With DFT (PBEsol), we obtain for the band of the rock of CH3 bonded to N (the 3rd highest in wavenumber of 3 such; 4 modes per cell) at the reacting site before the step O-Hf(C5H5)(NMe2)2* → O-HfH(C5H5)(NMe2)* + MeN=CH2 (earlier: HfCp(NMe2)3 binds at O-H and loses NMe2 as HNMe2) on (101) surface of α-cristobalite SiO2 with 4.9 Q³ silanols/nm² (in-plane cell area of 1.6 nm²) (remark: not checked against measurements; rough, from few k-points) a total in-plane IR intensity per cell (both components added) of 25 km/mol.

With r²SCAN+rVV10, we obtain for the band of the Si-H stretch of SiH bonded to three Si (one mode per cell) at the reacting site after the step SiHCl3(g) → SiCl3* + H* (at the two atoms of one dimer (bare Si and bare Si)) on bare Si(001)-2×1 (in-plane cell area of 2.4 nm²) (remark: not checked against measurements; this method's intensities are noisy on Si and Ge, and weak ones by twofold or more; the product may have lower forms) a surface-normal component of the infrared intensity per cell of 8.0 km/mol.